First-principles data

At the scalar-relativistic CCSD(T) level, a pair of neutral Ag and Lu atoms in vacuum (lowest-energy state found, with respect to the isolated atoms) (remark: not checked against measurements) shows a pair interaction energy at an interatomic distance of 1.4 Å of 38.18 eV, a pair interaction energy at an interatomic distance of 1.5 Å of 24.51 eV, a pair interaction energy at an interatomic distance of 1.6 Å of 15.47 eV, a pair interaction energy at an interatomic distance of 1.8 Å of 5.696 eV, a pair interaction energy at an interatomic distance of 2 Å of 1.311 eV and a pair interaction energy at an interatomic distance of 2.2 Å of -0.746 eV.
At the r2SCAN on r2SCAN+rVV10 geometries level, a surface O atom (bonded to H and Si, and to Al of the adsorbate; 3.4 Å below the adsorbate-free surface's top heavy atom) beside intact adsorbed AlMe2Cl on (101)-oriented α-cristobalite SiO2 with surface concentrations of 2.4 × 10¹⁴ OSi(CH3)3/cm² and 2.4 × 10¹⁴ OH/cm² (surface coverage 0.61 nm⁻²) (remark: one of several forms of this termination) shows a net Bader charge of the oxygen atom in the ground state of -1.52 e and a Bader charge on O in the core-hole state, including the charge of the hole of -0.95 e.
At the transition-state theory on rev-vdW-DF2//r2SCAN+rVV10 level, the reaction Hf(NMe2)4 → C8H23HfN4* + H* (by C-H scission; Hf(NMe2)4 = tetrakis(dimethylamido)hafnium) at a full inhibitor layer of 2,2,6,6-tetramethyl-3,5-heptanedione (enol) (bound by Hthd → C11H19O2* + ½ H2; 1.3 per nm²), less one molecule per cell, on clean (111) facet of Cu (at a gas pressure of 10 Pa, in a 1.48 nm² simulation cell) (remark: not checked against measurements; with estimated vibrations) shows an Arrhenius activation energy of the reaction from the adsorbed state at 250 °C of 0.91 eV, a log10 of the rate constant from the adsorbed state in s⁻¹ at 250 °C of 4.3, a decadic logarithm of the reverse reaction rate constant, k in s⁻¹, at 250 °C of 8.5 and a log10 of the reactive sticking coefficient at 250 °C of -5.1.
According to ωB97X-D3(BJ), gaseous SiBr(OMe)3 (name: bromotrimethoxysilane) has a q_Hirshfeld(Si) of 0.50 e, a q_Hirshfeld(Br) of -0.14 e and a Hirshfeld partial charge of each methoxide ligand of -0.12 e.
According to r2SCAN-D4//ωB97X-D3(BJ), the encounter complex of Al(CH3)2Cl and SiF2 preceding the gas-phase insertion that yields Al(SiF2CH3)(CH3)Cl (S = 0) (remark: not checked against measurements) has a relative enthalpy at 298 K (vs. separated reactants) of -85.0 kJ mol⁻¹.
According to optB86b-vdW on r2SCAN geometries, Al on Ti's site in TiN [Fm-3m] (remark: not checked against measurements) has an E_sol(Al), μ_Al = E_bulk(Al), μ_Ti = E_bulk(Ti) of 1.65 eV.
According to RPBE//rev-vdW-DF2, conversion of surface-bound cyclo[CCHCHCHCHCH] to cyclo[CCHCHCCHCH] by O adatoms, with OH* as co-product, on W(110) (remark: not checked against measurements) has a ΔE_r (each adsorbed species calculated separately) of 1.25 eV.
According to DFT (PBEsol), rutile-structured TiO2 ((111) film at 25% of the full misfit strain on SnO2, space group C2) (remark: not checked against measurements; its symmetry isn't settled) has a minimum Γ-point optical phonon wavenumber (24-atom cell, without LO/TO splitting) of 11 cm⁻¹ and a highest Γ-point optical phonon frequency (24-atom cell, without LO-TO splitting) of 781 cm⁻¹.
According to HSE06 hybrid DFT, oxygen vacancy in amorphous In–Ga–Zn–O (In:Ga:Zn = 1:1:2) (remark: a learned potential made the glass; not checked against measurements; the RPA puts such levels lower in energy; some of its traps are shallow in r2SCAN, and may ionise in a larger cell) has a standard deviation of the ε(+2/0) transition level across defect sites of 0.28 eV, a σ[ε(+2/0)] over sites, any downhill hops included for each charge state of 0.35 eV and a standard deviation over sites of the +2/0 transition level, both charges at one site of 0.27 eV.
According to a mean-field microkinetic model on optB88-vdW//rev-vdW-DF2 (worse than guessing on published processes), the Ir(CH2CHCHCH2)Cp/N2H4 thermal ALD process for Ir on Ir(211) (doses: 10 Pa for 2 s then 100 Pa for 10 s, with 5 s purges) (remark: this model missed its lab check; every site acts as a step edge in the model; the precursor already loosens a ligand as it lands; the model has no sink for the precursor's carbon, so any that stays limits growth; self-limited growth) has a net number of Ir atoms deposited per unit area per cycle at 400 °C of 9.5 atoms/nm².
According to r2SCAN meta-GGA, a Zn atom (with a share of the trapped electrons; neighbours O at 1.94 and 2.00 Å; nearest metal Zn at 2.43 Å; 2.22 Å from the defect) at an O vacancy holding one H (charge -1; as H on metal; the missing O was bonded to 4 Zn; nearest metals Zn at 1.7 Å, Zn at 2.1 Å, Zn at 2.2 Å, Zn at 2.7 Å and Ga at 3.1 Å) in amorphous Ga-Zn oxide (Ga:Zn = 1:5) (remark: not checked against measurements; a learned potential made the glass; it may ionize in a larger cell; metals trap two of the electrons, and in HSE06 such forms are almost never as stable as charge +1; without the cell's charged background, about 0.2 eV higher per unit of positive charge; with the core hole its sign may differ) has an initial-state Zn 1s core-level shift (CLS) from the mean Zn binding energy in the defect-free film of 0.47 eV and a defect-induced initial-state shift in the Zn 1s binding energy of the same atom of -0.08 eV.
At the optB88-vdW//rev-vdW-DF2 level, cyclo[CCH2CH2CH(O)CHCH2CH2CH]* + * → cyclo[CCH(O)CH2CH2CCHCH2CH2]* + H* over Rh(211) (remark: not checked against measurements) shows a ΔE_r (each adsorbed species calculated separately) of -0.19 eV.